Simulation summary

an O vacancy in amorphous In-Ga-Zn oxide (In:Ga:Zn = 2:3:1), mean over O sites bonded to 4 In by r²SCAN (remark: a learned potential made the glass; not checked against measurements) -> energy relative to the average O site (charge +2) 0.12 eV
pristine Si$_{0.5}$Ge$_{0.5}$(100) with buckled dimers in a p(2×2) arrangement, C atom (bonded to 2 C and O) of intact adsorbed hexafluoroacetylacetone (enol), adsorption density 0.82 nm⁻² by PBEsol ΔSCF on r²SCAN+rVV10 geometries (remark: not checked against measurements; one random arrangement of the alloy; less sure, as electrons probably drifted into a level that the hole pulls down) -> core-level C 1s binding-energy shift (relative to C bonded to O and 2 C in gaseous Hhfac, 1.23, 1.43 and 1.54 Å from its heavy neighbours) -2.94 eV
monoclinic zirconium dioxide (space group P2$_1$/c, #14), Zr-site Sb ($\mathrm{Sb_{Zr}}$) by DD-RSH-CAM (remark: this method missed its lab check) -> transition level above valence band (+1/-1) 3.87 eV, transition level below conduction band (+1/-1) 2.41 eV
an extra La atom in amorphous SiOₓ with x = 1.5, Fermi level at mid-gap by PBEsol on r²SCAN geometries (remark: not checked against measurements; the glass is a bond-switching model) -> most stable charge state 1 e